DFT results

Formula & Space group & Theory & Remark & Result \\
\hline
SrAu$_{2}$Zn$_{3}$ & #191 & r²SCAN & - & magnetic moment 0.0 μB per atom \\
In0.75Ga0.25As/In0.5Ga0.5As on InP(001) & - & HSE06 + SOC & - & electron barrier from the first layer into the second 0.141 eV; hole barrier from the first layer into the second 0.0625 eV; calculated first layer's gap 0.448 eV; calculated second layer's gap 0.652 eV \\
cubic tin telluride (100) on a monoclinic tantalum oxynitride (11-1) substrate & - & r2SCAN+rVV10 & - & work of separation 0.670 J/m²; shortest distance across 2.15 Å; interface dipole -0.454 eV \\
hexagonal rhenium(0001) on an α-Cr$_{2}$O$_{3}$(0001) substrate & - & r2SCAN+rVV10 & this method failed a lab check: work of separation & work of separation 2.67 J/m² \\
cubic ruthenium aluminide (110) on a bcc vanadium(110) substrate, coincidence cell 2 & - & r2SCAN+rVV10 & - & work of separation 5.75 J/m²; shortest distance across 2.47 Å; contact potential -0.149 eV \\
Pm-3m Pd3Sn(100) on R3c BaB2O4(11-20) & - & r2SCAN+rVV10 & - & shortest distance across 2.15 Å; interface dipole 2.09 eV \\
monoclinic SrBi$_{2}$O$_{4}$(100) on orthorhombic palladium diselenide (001) & - & r2SCAN+rVV10 with HSE06 band edges & - & valence offset (film less substrate) -0.641 eV \\
orthorhombic YCuS$_{2}$(101) on a spinel magnesium scandium sulfide (100) substrate & - & r2SCAN+rVV10 & - & work of separation 1.05 J/m²; shortest distance across 2.18 Å; interface dipole -0.623 eV \\